First-principles data

According to DFT (PBEsol), W2AlTlO8 (P-3m1, No. 164) has a bulk modulus of 43 GPa.

According to MACE-MPA-0 (machine-learned potential), GaMnTa (I4mm, No. 107) (remark: doubtful: it relaxed to a cell whose proportions differ from the given one's by over 8%) has a bulk modulus of 127 GPa.

At the MACE-MPA-0 (machine-learned potential) level, Al5P2Sb3 (Imm2, No. 44) shows a bulk modulus of 66 GPa.

At the PET-MAD-S 1.6 (machine-learned potential) level, In4NP2Sb (Pm, No. 6) shows a bulk modulus of 66 GPa.

At the HSE06 hybrid DFT level, GaIn2Mg3Sr3 (P-62m, No. 189) shows a bulk modulus of 32 GPa.

At the PET-MAD-S 1.6 (machine-learned potential) level, Rh5Ge (C2/m) shows a bulk modulus of 218 GPa.

According to MACE-MPA-0 (machine-learned potential), IrCo7 (P-6m2, No. 187) has a bulk modulus of 214 GPa.

At the MEAM (force field) level, FeCr3 (Pm-3n, No. 223) shows a bulk modulus of 188 GPa.